The (010) surface of gamma-CuMoO4 in P-1 (ending in O over O, Cu, MoO and O, from the bulk band edges) was studied in HSE06, where its EA equals 4.6 eV.
Within r²SCAN, BaLa2CoS5(102) in I4/mcm (La termination above S) is found to have a γ_surf of 0.7 J m⁻².